First-principles data

A Ni$_{Ru}$ center in MgLaRu$_{2}$Ge$_{2}$ [#99] (substituted fraction x = 1/8) was studied in hybrid DFT (HSE06) (remark: doubtful: it includes the strain energy of another functional's geometry), where its substitutional energy equals 0.74 eV.

Within DFT (PBEsol), an Au$_{Pt}$ center (11-fold site) in Pt$_{2}$Si [#157] (substituted fraction x = 1/18) is found to have a substitutional energy of 0.55 eV.

A Ba$_{K}$ center in KTe$_{3}$O$_{6}$F [#148] (substituted fraction x = 1/4) was studied in DFT (PBEsol), where its substitutional energy equals -1.00 eV.

Within DFT (PBEsol), a Te$_{Cl}$ center in Rb$_{2}$GeCl$_{4}$Br$_{2}$ [#139] (substituted fraction x = 1/16) is found to have a substitutional energy of 2.74 eV.